{"compound": "MnFeAs", "space_group": "P6̄2m, no. 189", "method": "DFT (r2SCAN)", "bulk modulus [GPa]": 84}
{"compound": "CoTi₂Se₄", "space_group": "C2/m, no. 12", "method": "DFT (r2SCAN)", "bulk modulus [GPa]": 71}
{"compound": "LiGdMo2O8", "space_group": "P2/c", "method": "r2SCAN+U", "bulk modulus [GPa]": 88}
{"compound": "TiV₃Zn₂C₂", "space_group": "P3m1, no. 156", "method": "DFT (r2SCAN)", "bulk modulus [GPa]": 161}